Simulation summary

With r2SCAN, we obtain for La₂TiIr₄P₃ in No. 115 a modulus of the Ti atomic spin moment with SO coupling of 0.00 μ_B.

Calculations on RaMnF₅ in No. 19 with r2SCAN+U yield a modulus of the Mn atomic spin moment with SO coupling of 3.28 μ_B and a total spin moment M_spin with spin–orbit coupling (SOC) of 4.00 μB per formula unit.

Calculations on CuPdPuO₆ in No. 2 with r2SCAN+U yield a modulus of the Cu atomic spin moment with SO coupling of 0.67 μ_B, a modulus of the Pu atomic spin moment with SO coupling of 1.75 μ_B and a total spin moment M_spin with spin–orbit coupling (SOC) of 1.88 μB per formula unit.

Calculations on NaCr₂CmO₈ in No. 119 with r2SCAN yield an absolute local spin moment on curium including SOC of 6.23 μ_B.

With r2SCAN, we obtain for KNiPu₂S₄ in No. 63 a modulus of the Ni atomic spin moment with SO coupling of 0.80 μ_B, a modulus of the Pu atomic spin moment with SO coupling of 4.48 μ_B and a total spin moment M_spin with spin–orbit coupling (SOC) of 8.72 μB per formula unit.

With r2SCAN+U, we obtain for Cs₂TlUCl₈ in No. 10 a modulus of the U atomic spin moment with SO coupling of 1.03 μ_B and a total spin moment M_spin with spin–orbit coupling (SOC) of 0.93 μB per formula unit.

Calculations on AgTeO₄ in No. 66 with r2SCAN yield a modulus of the Ag atomic spin moment with SO coupling of 0.32 μ_B.

With r2SCAN, we obtain for HfCrRh₁₄ in No. 123 a modulus of the Cr atomic spin moment with SO coupling of 2.85 μ_B.

With r2SCAN+U, we obtain for KWF5 in C2/c a modulus of the W atomic spin moment with SO coupling of 0.87 μ_B.

With r2SCAN, we obtain for PaFeH₆ in No. 166 a modulus of the Pa atomic spin moment with SO coupling of 0.71 μ_B.

Calculations on Gd₂InSbO₇ in No. 74 with r2SCAN yield a modulus of the Gd atomic spin moment with SO coupling of 6.82 μ_B.

Calculations on LiAcPuO5 in C2/c with r2SCAN+U yield a modulus of the Pu atomic spin moment with SO coupling of 1.84 μ_B.

Calculations on Ba₂Cu₂CoAmO₇ in No. 25 with r2SCAN+U yield a modulus of the Cu atomic spin moment with SO coupling of 0.60 μ_B, a modulus of the Co atomic spin moment with SO coupling of 2.03 μ_B and a modulus of the Am atomic spin moment with SO coupling of 5.00 μ_B.

With r2SCAN, we obtain for PbCePuO2 in I4mm a modulus of the Ce atomic spin moment with SO coupling of 0.74 μ_B, a modulus of the Pu atomic spin moment with SO coupling of 4.10 μ_B and a total spin moment M_spin with spin–orbit coupling (SOC) of 5.45 μB per formula unit.

With r2SCAN, we obtain for SrMnIrGe₂ in No. 119 a modulus of the Mn atomic spin moment with SO coupling of 3.44 μ_B.

Calculations on Na₂Tl₃RuO₆ in No. 12 with r2SCAN yield a modulus of the Ru atomic spin moment with SO coupling of 0.88 μ_B and a total spin moment M_spin with spin–orbit coupling (SOC) of 1.06 μB per formula unit.

Calculations on CsNpZrTe5 in Pmma with r2SCAN+rVV10 yield a modulus of the Np atomic spin moment with SO coupling of 3.45 μ_B and a modulus of the Te atomic spin moment with SO coupling of 0.08 μ_B.

With r2SCAN, we obtain for Co₂NiPt₈ in No. 12 a modulus of the Co atomic spin moment with SO coupling of 2.24 μ_B, a modulus of the Ni atomic spin moment with SO coupling of 0.98 μ_B, a modulus of the Pt atomic spin moment with SO coupling of 0.29 μ_B and a total spin moment M_spin with spin–orbit coupling (SOC) of 7.39 μB per formula unit.

Calculations on Rb2WF6 in P-3m1 with r2SCAN+U yield a modulus of the W atomic spin moment with SO coupling of 0.91 μ_B and a total spin moment M_spin with spin–orbit coupling (SOC) of 1.93 μB per formula unit.

With r2SCAN, we obtain for CoPt₅ in No. 12 a modulus of the Co atomic spin moment with SO coupling of 2.29 μ_B, a modulus of the Pt atomic spin moment with SO coupling of 0.27 μ_B and a total spin moment M_spin with spin–orbit coupling (SOC) of 3.51 μB per formula unit.

Calculations on NaLiU₂S₅ in No. 87 with r2SCAN yield a modulus of the U atomic spin moment with SO coupling of 1.73 μ_B.

Calculations on Fe₂NiPt₅ in No. 55 with r2SCAN yield a modulus of the Fe atomic spin moment with SO coupling of 3.51 μ_B, a modulus of the Ni atomic spin moment with SO coupling of 1.01 μ_B, a modulus of the Pt atomic spin moment with SO coupling of 0.45 μ_B and a total spin moment M_spin with spin–orbit coupling (SOC) of 9.94 μB per formula unit.

Calculations on GdCuSb₂ in No. 129 with r2SCAN yield a modulus of the Gd atomic spin moment with SO coupling of 7.06 μ_B.

With r2SCAN+rVV10, we obtain for PbIn2PaCl8 in P2/m a modulus of the Pa atomic spin moment with SO coupling of 0.85 μ_B and a total spin moment M_spin with spin–orbit coupling (SOC) of 0.93 μB per formula unit.